First-principles data

diamond cubic Si (Fd-3m), Al on Si's site next to B on Si's site, charge -1, spin 1/2, about C3v symmetry, nucleus: Si with 3 Si at 2.34 to 2.37 Å and 1 Al at 2.46 Å, 3.99 Å from the atom with the most spin, mean of 3 alike by PBEsol on HSE06 geometries (remark: probably depends on the cell's size; the isotropic part lacks core polarization) -> isotropic ²⁹Si hyperfine coupling a -2.61 MHz, axial ²⁹Si hyperfine coupling b (A∥ = a + 2b) -1.84 MHz